Computed values

We ran r²SCAN on GaN (P6<sub>3</sub>mc, No. 186) (wurtzite structure, in shear on (11-22) along [-1-123], other stresses relaxed) and found that its distance between the Ga-N neighbours that the load stretches most (at 0% shear strain) is 1.955 Å, its distance between the Ga-N neighbours that the load stretches most (at 1.4% shear strain) is 1.959 Å, its distance between the Ga-N neighbours that the load stretches most (at 3.5% shear strain) is 1.965 Å, its distance between the Ga-N neighbours that the load stretches most (at 7% shear strain) is 1.975 Å, its distance between the Ga-N neighbours that the load stretches most (at 10.5% shear strain) is 1.986 Å and its distance between the Ga-N neighbours that the load stretches most (at 14% shear strain) is 1.998 Å.
When ordered Ga-for-Al substitution (1 per 6 Al sites) in AlN (P6<sub>3</sub>mc, No. 186) (wurtzite structure, neutral Al5GaN6 cell of symmetry P31m, in tension along [0001], other stresses relaxed) is calculated with r²SCAN, the distance between the Ga-N neighbours that the load stretches most (at 0% tensile strain) is 1.966 Å, the distance between the Ga-N neighbours that the load stretches most (at 1% tensile strain) is 1.975 Å, the distance between the Ga-N neighbours that the load stretches most (at 2.5% tensile strain) is 1.991 Å, the distance between the Ga-N neighbours that the load stretches most (at 5% tensile strain) is 2.023 Å, the distance between the Ga-N neighbours that the load stretches most (at 7.5% tensile strain) is 2.063 Å and the distance between the Ga-N neighbours that the load stretches most (at 10% tensile strain) is 2.119 Å.